Simulation summary

formula	symmetry	theory	result
NaCoCl4	P-1	r2SCAN+U	nearest neighbours (Co–Cl) 2.26 Å; nearest neighbours (Na–Cl) 2.76 Å
Tl2PbSn	P4mm	r2SCAN+rVV10	nearest neighbours (Pb–Sn) 3.37 Å; nearest neighbours (Tl–Tl) 3.43 Å
AgCuGe2Te4	Fmm2	r2SCAN+rVV10	nearest neighbours (Cu–Te) 2.55 Å; nearest neighbours (Ge–Te) 2.69 Å; nearest neighbours (Ag–Te) 2.77 Å
K2ZnHfO4	I-4	r²SCAN	nearest neighbours (Hf–O) 1.95 Å; nearest neighbours (Zn–O) 1.97 Å; nearest neighbours (K–O) 2.67 Å
RbBiSnS3	P21/m	r2SCAN+rVV10	nearest neighbours (Sn–S) 2.60 Å; nearest neighbours (Bi–S) 2.81 Å; nearest neighbours (Rb–S) 3.28 Å
ScFe6Ge6	Cmcm	r²SCAN	nearest neighbours (Fe–Ge) 2.49 Å; nearest neighbours (Ge–Ge) 2.56 Å; nearest neighbours (Sc–Ge) 2.77 Å
CsLiCeO3	Cmcm	r²SCAN	nearest neighbours (Li–O) 1.92 Å; nearest neighbours (Ce–O) 2.27 Å; nearest neighbours (Cs–O) 3.22 Å
Pd2Au3Bi2	P-1	r²SCAN	nearest neighbours (Au–Au) 2.75 Å; nearest neighbours (Pd–Bi) 2.83 Å
Ba2CaAg6	P6/mmm	r²SCAN	nearest neighbours (Ag–Ag) 2.74 Å; nearest neighbours (Ca–Ag) 3.44 Å; nearest neighbours (Ba–Ag) 3.48 Å
Ag7Nb(SO4)6	R-3	r²SCAN	nearest neighbours (S–O) 1.46 Å; nearest neighbours (Nb–O) 1.96 Å; nearest neighbours (Ag–O) 2.42 Å
Mn2CrSe3S	Cm	r²SCAN	nearest neighbours (Cr–S) 2.39 Å; nearest neighbours (Mn–S) 2.42 Å; nearest neighbours (Cr–Se) 2.51 Å
Mn2AtBr3	P-3m1	r2SCAN+U+rVV10	nearest neighbours (Mn–Br) 2.72 Å; nearest neighbours (Mn–At) 2.96 Å
MgCoSnF6	P312	r2SCAN+U	nearest neighbours (Mg–F) 1.99 Å; nearest neighbours (Co–F) 2.05 Å; nearest neighbours (Sn–F) 2.42 Å
La2Au7Al12	P-3	r²SCAN	nearest neighbours (Au–Al) 2.58 Å; nearest neighbours (La–Au) 3.28 Å
C13H12N4O2S2	P-1	r2SCAN+rVV10	nearest neighbours (C–H) 1.08 Å; nearest neighbours (C–N) 1.30 Å; nearest neighbours (C–O) 1.34 Å; nearest neighbours (C–C) 1.38 Å; nearest neighbours (C–S) 1.73 Å
Pb2PuO5	C2/m	r2SCAN+U	nearest neighbours (Pu–O) 1.88 Å; nearest neighbours (Pb–O) 2.28 Å
Na2Mn(CO3)(SO4)	P21/m	r2SCAN+U	nearest neighbours (C–O) 1.26 Å; nearest neighbours (S–O) 1.47 Å; nearest neighbours (Mn–O) 2.12 Å; nearest neighbours (Na–O) 2.23 Å
Cs3TbF6	Fm-3m	r²SCAN	nearest neighbours (Tb–F) 2.18 Å; nearest neighbours (Cs–F) 2.80 Å
ordered Sr0.5Ca0.5Au2	Immm	r²SCAN	nearest neighbours (Au–Au) 2.73 Å; nearest neighbours (Ca–Au) 3.16 Å; nearest neighbours (Sr–Au) 3.30 Å
Sr6CaY2Cu6Ga3O21	Cc	r²SCAN	nearest neighbours (Ga–O) 1.83 Å; nearest neighbours (Cu–O) 1.90 Å; nearest neighbours (Y–O) 2.35 Å; nearest neighbours (Ca–O) 2.42 Å; nearest neighbours (Sr–O) 2.45 Å
C10H16BrN3	Cc	r2SCAN+rVV10	nearest neighbours (H–N) 1.01 Å; nearest neighbours (C–H) 1.08 Å; nearest neighbours (C–N) 1.33 Å; nearest neighbours (C–C) 1.39 Å; nearest neighbours (H–Br) 2.40 Å
LaCuAg2	C2/c	r²SCAN	nearest neighbours (Cu–Ag) 2.66 Å; nearest neighbours (La–Cu) 3.08 Å
C26H36N2O12Zn3	P-1	r2SCAN+rVV10	nearest neighbours (H–C) 1.08 Å; nearest neighbours (C–O) 1.23 Å; nearest neighbours (N–C) 1.35 Å; nearest neighbours (C–C) 1.38 Å; nearest neighbours (Zn–O) 1.94 Å
Li3WF7	R3m	r2SCAN+U	nearest neighbours (Li–F) 1.81 Å; nearest neighbours (W–F) 1.98 Å